DFT results

Within PBEsol, wurtzite lanthanum nitride is found to have a calculated direct band gap of 1.389 eV.
In experiments on unstrained TiO2 (anatase, I41/amd), the smallest direct gap is 3.5 eV. anatase titanium dioxide (+2% biaxial strain in the (001) plane, other dimensions held) was studied in B3LYP, where its calculated direct band gap equals 4.109 eV.
cubic double perovskite Sr₂ZnMoO₆ (+1.5% biaxial strain in the (110) plane) was studied in PBE0@PBE, where its calculated direct band gap equals 4.834 eV.
A sheet of HfSSe (+2% biaxial strain in its plane) was studied in r2SCAN, where its calculated direct band gap equals 1.456 eV.